First-principles data

With PET-OMat-S (machine-learned potential), we obtain for a neutral Al vacancy (next to 4 Sb) in Al5PSb4 (space group I-4) (40-atom cell, from the pure elements) an E_form of 2.5 eV.
With GGA-PBEsol, we obtain for CdZnCs₄Sb₂H₂ (space group #6) an average electron effective mass of 0.40 mₑ.
Calculations on a (101̄0) slab of Pt₅W (space group #155) (4.2-Å-thick slab) with GGA-PBEsol yield a calculated band gap of 0.0 eV.
Calculations on Bi₂Ni₂TiMg (space group #122) with r²SCAN yield a direction-averaged hole mass m_h (harmonic mean) of 0.549 mₑ.
With HSE, we obtain for Ga₃Ru₂Ca (space group #63) (remark: doubtful: it includes the strain energy of another functional's geometry) a heat of formation of -0.5 eV per atom.
With optB86b-vdW, we obtain for Si substituting for Al (10-fold site) in NiAl5 (space group I4/mcm) (1 in 40) a DOS within ~0.4 eV of E_F of 0.291 states/eV per atom.
With AK13, we obtain for Sb substituting for Si in Ag2ZnSiTe4 (space group I-42m) (1 in 5) a largest on-site spin moment of 0.135 μ_B.
Calculations on a (1 0 0) slab of Zn₄Cu₄Ca (space group #87) (8.2-Å-thick slab) with rMS-RPBEl yield a DOS within ~0.2 eV of E_F of 0.324 states/eV per atom.
Calculations on a thin (100)-oriented layer of In₂Pd₄Ca (thickness: approx. 8 Å, indexing: ordered cell, substitution: Pb for outermost In) with HSE (remark: doubtful) yield a DOS within ~0.2 eV of E_F of 0.426 states/eV per atom.
With r²SCAN, we obtain for Co₂Cu₂Cl₆IBr (space group #1) (remark: doubtful: it includes the strain energy of another functional's geometry) an excess enthalpy over a mechanical mixture of P1 CuCoCl₃I and P1 CuCoCl₃Br of 0.485 meV per atom.
Calculations on the (001) surface of HfVGe (space group P4/nmm) (21.6 Å film) with LDA yield a DOS within ~0.2 eV of E_F of 0.785 states/eV per atom.
With rSCAN, we obtain for a (0 0 1) slab of InAs (space group #136) (6.5-Å-thick slab) a calculated band gap of 0.4 eV. Measurements on bulk InAs (phase not stated) find a band gap of 0.36 eV (typical value).
With TASK, we obtain for a 2D slab of Mo₄Te₅Se₂S (remark: doubtful) an IP of 4.9 eV.
With GGA-PBEsol, we obtain for NbTaNa₂Se₃Te (space group #8) an avg. distance from Nb to its 6 NNs of 2.654 angstrom and an avg. distance from Ta to its 6 NNs of 2.648 angstrom.
With PBEsol+DMFT, we obtain for Cu₂NiSi (space group #69) a largest local d moment surviving at long times in the paramagnet of 0.038 μ_B, a largest equal-time local magnetic moment of any d shell of 0.937 μ_B and a QP mass enhancement of 1.090.
Calculations on the (0001) surface of IrPd3As8 (space group R-3) (3.5 Å film) with PET-MAD-S 1.6 (machine-learned potential) (remark: doubtful: the cells may differ in a second way, such as a distortion that only some of them made, so their differences needn't come from the stated change) yield a surface energy per unit area of 0.9 J m-2.